Calculated properties

tetragonal TlInTe2 in I4/mcm, at 4.5 GPa / GGA-PBEsol (remark: doubtful: differences from other cells or methods may come from unequal k-meshes, smearings or other settings) / lowest optical phonon at the zone centre (negative if imaginary): 31.21 cm⁻¹
SnPbSeTe in Pmn2_1, No. 31 / DFT-LDA / lowest optical phonon at the zone centre (negative if imaginary): 22.52 cm⁻¹
Ti2Pt3Ga in P4/mmm, No. 123 / MACE-MPA-0 (machine-learned potential) / lowest optical phonon at the zone centre (negative if imaginary): 59.39 cm⁻¹
Co2NiSn2 in R3m, No. 160 / HSE06 hybrid DFT / lowest optical phonon at the zone centre (negative if imaginary): 97.40 cm⁻¹